Simulation summary

Formula  System  Method  Remark  Result
Si (silicon)  O at an interstitial site complexed with a Se substitutional, charge state +2, Cs symmetry  PBEsol at r2SCAN's lattice  -  ⟨d(O–Si)⟩ (defect O, 2 neighbors, 64-site cell, 1 k-point) 1.629 Å
4H-silicon carbide  Ti substitutional on Si complexed with an O substitutional on C, 4H, q = 0, Cs symmetry  RPBE at r2SCAN's lattice  the ground state's spin is unsure  ⟨d(O–Si)⟩ over 2 Si neighbors of the defect O 1.708 Å